Computed values

When a vacancy on the oxygen sublattice next to a vacancy on the oxygen sublattice (V(O)–V(O)) in m-O2Zr (charge -1, spin 1/2, on the O site with 4 Zr at a mean 2.21 Å and the O site with 4 Zr at a mean 2.21 Å, about Ci symmetry, nucleus: Zr with 6 O at 2.05 to 2.29 Å, 3.36 Å from the atom with the most spin, mean of 2 alike) is calculated with r²SCAN on HSE06 geometries (remark: hardly checked against measurements for such a metal; the orbital term is left out, and may be large; the isotropic part lacks core polarization; in a test radical the isotropic part was over 25% off the all-electron value), the b(⁹¹Zr) (axial hf coupling, A∥ = a + 2b) is -3.44 MHz.